First-principles data

Compound  Symmetry  Method  Result
monoclinic Zn2IrMg2  No. 15  PET-OMAD-S (machine-learned potential)  Voigt–Reuss–Hill shear modulus 44.27 GPa; VRH-averaged elastic modulus E 114.3 GPa; isotropic Poisson ratio (VRH) 0.290; polycrystalline longitudinal sound velocity 4.315 km s⁻¹; aggregate shear-wave velocity VS 2.345 km s⁻¹; Debye temperature from elastic wave velocities 313.6 K
tetragonal ordered MgS0.5Te0.5  No. 122  r2SCAN  Voigt–Reuss–Hill shear modulus 17.22 GPa; VRH-averaged elastic modulus E 46.16 GPa; elastic stiffness constant C11 61.10 GPa; elastic stiffness constant C12 41.50 GPa; elastic stiffness constant C13 41.66 GPa; elastic stiffness constant C33 60.72 GPa
tetragonal VHf6CN6  No. 139  PET-OMAD-S (machine-learned potential)  Voigt–Reuss–Hill shear modulus 159.2 GPa; VRH-averaged elastic modulus E 394.7 GPa; elastic stiffness constant C11 482.3 GPa; elastic stiffness constant C12 206.9 GPa; elastic stiffness constant C13 98.23 GPa; elastic stiffness constant C33 508.0 GPa
Ga2BAs2Sb  Imm2  SevenNet-0+D3(BJ) (machine-learned potential)  Voigt–Reuss–Hill shear modulus 24.69 GPa; VRH-averaged elastic modulus E 66.91 GPa; isotropic Poisson ratio (VRH) 0.355; polycrystalline longitudinal sound velocity 4.387 km s⁻¹; aggregate shear-wave velocity VS 2.079 km s⁻¹; Debye temperature from elastic wave velocities 254.7 K
orthorhombic Ta4Hf2Si3Ge  No. 38  PET-MAD-S 1.6 (machine-learned potential)  Voigt–Reuss–Hill shear modulus 106.2 GPa; VRH-averaged elastic modulus E 262.2 GPa; maximum phonon frequency at Γ (simulation cell) 429.0 cm^-1; mixing energy relative to HfTa2Si2 and HfTa2Ge2 in the P4/mbm structure -1.016 meV/atom; isotropic Poisson ratio (VRH) 0.235; polycrystalline longitudinal sound velocity 4.952 km s⁻¹
tetragonal Al2CoTa  No. 123  PET-OMat-S (machine-learned potential)  Voigt–Reuss–Hill shear modulus 88.61 GPa; VRH-averaged elastic modulus E 224.9 GPa; elastic stiffness constant C11 284.0 GPa; elastic stiffness constant C12 84.48 GPa; elastic stiffness constant C13 128.0 GPa; elastic stiffness constant C33 215.7 GPa
monoclinic Pb2VTi5O  No. 8  SevenNet-0 (machine-learned potential)  Voigt–Reuss–Hill shear modulus 31.51 GPa; VRH-averaged elastic modulus E 85.77 GPa; maximum phonon frequency at Γ (simulation cell) 382.1 cm^-1; isotropic Poisson ratio (VRH) 0.361; polycrystalline longitudinal sound velocity 4.251 km s⁻¹; aggregate shear-wave velocity VS 1.982 km s⁻¹
rhombohedral PtRb4As2  No. 166  PET-OMat-S (machine-learned potential)  Voigt–Reuss–Hill shear modulus 6.08 GPa; VRH-averaged elastic modulus E 15.90 GPa; elastic stiffness constant C11 23.50 GPa; elastic stiffness constant C12 10.46 GPa; elastic stiffness constant C13 7.43 GPa; elastic stiffness constant C33 26.92 GPa
Cd2Zn4S2TeSe3  Cm  PET-MAD-S 1.6 (machine-learned potential)  Voigt–Reuss–Hill shear modulus 24.09 GPa; VRH-averaged elastic modulus E 63.33 GPa; maximum phonon frequency at Γ (simulation cell) 308.4 cm^-1; mixing energy relative to CdZn2STe2 and CdZn2SSe2 in the P3m1 structure 4.779 meV/atom; isotropic Poisson ratio (VRH) 0.314; polycrystalline longitudinal sound velocity 4.148 km s⁻¹
CuAg3Cd2Ge2S2Te6  P1  MACE-MPA-0 (machine-learned potential)  Voigt–Reuss–Hill shear modulus 12.08 GPa; VRH-averaged elastic modulus E 32.79 GPa; maximum phonon frequency at Γ (simulation cell) 287.9 cm^-1; mixing energy relative to Cu2CdGeSTe3 and Ag2CdGeSTe3 in the Cm structure 2.547 meV/atom; isotropic Poisson ratio (VRH) 0.358; polycrystalline longitudinal sound velocity 3.144 km s⁻¹
PtSiS  Pca21  PET-OMAD-S (machine-learned potential)  Voigt–Reuss–Hill shear modulus 83.86 GPa; VRH-averaged elastic modulus E 213.0 GPa; isotropic Poisson ratio (VRH) 0.270; polycrystalline longitudinal sound velocity 5.486 km s⁻¹; aggregate shear-wave velocity VS 3.079 km s⁻¹; Debye temperature from elastic wave velocities 405.1 K
CuCdAlS3  Cm  PBEsol  Voigt–Reuss–Hill shear modulus 27.20 GPa; VRH-averaged elastic modulus E 73.11 GPa; isotropic Poisson ratio (VRH) 0.344; polycrystalline longitudinal sound velocity 5.263 km s⁻¹; aggregate shear-wave velocity VS 2.566 km s⁻¹
Sc8TeSe3  Amm2  PET-OMat-S (machine-learned potential)  Voigt–Reuss–Hill shear modulus 42.78 GPa; VRH-averaged elastic modulus E 107.7 GPa; maximum phonon frequency at Γ (simulation cell) 298.2 cm^-1; mixing energy relative to Sc2Te and Sc2Se in the I4/mmm structure 14.64 meV/atom; isotropic Poisson ratio (VRH) 0.259; polycrystalline longitudinal sound velocity 5.185 km s⁻¹
monoclinic Mo2SSe2Te  No. 12  PET-MAD-S 1.6+D3(BJ) (machine-learned potential)  Voigt–Reuss–Hill shear modulus 27.05 GPa; VRH-averaged elastic modulus E 65.75 GPa; isotropic Poisson ratio (VRH) 0.216
monoclinic As2Te3  No. 12  rVV10  Voigt–Reuss–Hill shear modulus 23.61 GPa; VRH-averaged elastic modulus E 58.88 GPa; isotropic Poisson ratio (VRH) 0.247
In3Ga2Te5  I4/mmm  PET-OMat-S (machine-learned potential)  Voigt–Reuss–Hill shear modulus 17.84 GPa; VRH-averaged elastic modulus E 46.46 GPa; elastic stiffness constant C11 61.68 GPa; elastic stiffness constant C12 26.09 GPa; elastic stiffness constant C13 28.21 GPa; elastic stiffness constant C33 64.08 GPa
AgAlO2  I-42d  MACE-MPA-0 (machine-learned potential)  Voigt–Reuss–Hill shear modulus 22.83 GPa; VRH-averaged elastic modulus E 63.55 GPa; elastic stiffness constant C11 128.0 GPa; elastic stiffness constant C12 92.07 GPa; elastic stiffness constant C13 83.26 GPa; elastic stiffness constant C33 115.0 GPa
monoclinic Cd2ZnPbSSe3  No. 6  PET-OMAD-S (machine-learned potential)  Voigt–Reuss–Hill shear modulus 7.14 GPa; VRH-averaged elastic modulus E 20.18 GPa; maximum phonon frequency at Γ (simulation cell) 264.3 cm^-1; isotropic Poisson ratio (VRH) 0.413; polycrystalline longitudinal sound velocity 2.862 km s⁻¹; aggregate shear-wave velocity VS 1.102 km s⁻¹
rhombohedral TlAsTe2  No. 160  PET-OMat-S (machine-learned potential)  Voigt–Reuss–Hill shear modulus 14.28 GPa; VRH-averaged elastic modulus E 37.25 GPa; elastic stiffness constant C11 49.40 GPa; elastic stiffness constant C12 20.72 GPa; elastic stiffness constant C13 24.19 GPa; elastic stiffness constant C33 48.79 GPa
monoclinic GaAl3Mg2Te8  No. 5  MACE-MPA-0+D3(BJ) (machine-learned potential)  Voigt–Reuss–Hill shear modulus 15.68 GPa; VRH-averaged elastic modulus E 41.03 GPa; maximum phonon frequency at Γ (simulation cell) 325.1 cm^-1; mixing energy relative to MgGa2Te4 and MgAl2Te4 in the I-4 structure 0.400 meV/atom; isotropic Poisson ratio (VRH) 0.308; polycrystalline longitudinal sound velocity 3.534 km s⁻¹
Al3GaTe10  P1  PET-OMAD-S+D3(BJ) (machine-learned potential)  Voigt–Reuss–Hill shear modulus 18.59 GPa; VRH-averaged elastic modulus E 46.33 GPa; maximum phonon frequency at Γ (simulation cell) 364.2 cm^-1; mixing energy relative to Al2Te5 and Ga2Te5 in the C2/m structure 1.110 meV/atom; isotropic Poisson ratio (VRH) 0.246
In5PAs2Sb2  Imm2  PET-OMat-S (machine-learned potential)  Voigt–Reuss–Hill shear modulus 22.67 GPa; VRH-averaged elastic modulus E 58.08 GPa; isotropic Poisson ratio (VRH) 0.281; Vickers hardness HV from an empirical formula 3.423 GPa; polycrystalline longitudinal sound velocity 3.764 km s⁻¹; aggregate shear-wave velocity VS 2.077 km s⁻¹
tetragonal NiCo3  No. 139  SevenNet-l3i5 (machine-learned potential)  Voigt–Reuss–Hill shear modulus 86.35 GPa; VRH-averaged elastic modulus E 225.0 GPa; elastic stiffness constant C11 239.6 GPa; elastic stiffness constant C12 176.6 GPa; elastic stiffness constant C13 154.4 GPa; elastic stiffness constant C33 264.1 GPa
orthorhombic Pd3Pt4  No. 71  EAM (force field)  Voigt–Reuss–Hill shear modulus 64.71 GPa; VRH-averaged elastic modulus E 179.9 GPa; isotropic Poisson ratio (VRH) 0.390; polycrystalline longitudinal sound velocity 4.512 km s⁻¹; aggregate shear-wave velocity VS 1.915 km s⁻¹; Debye temperature from elastic wave velocities 262.6 K